Calculated properties

Within ωB97X-D3(BJ), the pre-reaction complex of the gas-phase protolysis Si(CH₃)(OH)₃ + H₂O → Si(OH)₄ + CH₄ (S = 0) is found to have a d(H–C) for the bond formed by the reaction of 4.39 Å and a H-C MBO (bond formed on reaction) of 0.00.
Within r2SCAN, a Ga atom (bonded to 4 O; 3.28 Å from the defect) at an O vacancy holding one H (charge +1; as H on metal; the missing O was bonded to 2 Ga and 2 Zn; nearest metals Ga at 1.7 Å, Ga at 2.2 Å, Zn at 2.5 Å, Zn at 2.5 Å and Zn at 2.9 Å) in amorphous gallium zinc oxide with an atomic Ga:Zn ratio of 2:1 (remark: such values missed their lab check; a learned potential made the glass; the sign means little, as η is near 1) is found to have a quadrupole interaction constant C_Q of the ⁷¹Ga nucleus of -11.6 MHz and an electric field gradient asymmetry parameter of 0.97.
Within HISS, a N antisite on the B site in cubic BN (F-43m, cubic) (spin-polarized, total moment 1 μB at charge state -1 and 0 μB at charge state -2, not the lowest-energy structure but a metastable one at charge state -2) (remark: this method missed its lab check) is found to have a (-1/-2) level relative to the valence band maximum of 5.92 eV and a (-1/-2) level's depth below the conduction band minimum of 0.73 eV.
Within RPBE on rescaled PBEsol geometries, a free-standing (100) slab, 0.69 nm thick, of cubic Ni (Fm-3m, cubic) (conduction along [001] at 300 K, 4 atomic planes thick) (remark: not checked against measurements) is found to have a ballistic-limit G/W of 14.4 G₀/nm, a conductance per unit cross-section in the ballistic limit of 1.57 ×10¹⁵ S/m², a ballistic conductance per area normalized to the bulk value of 0.889, a σ/σ_bulk (same constant τ) of 0.863 and a percentage of ballistic conductance carried by majority-spin electrons of 30 %.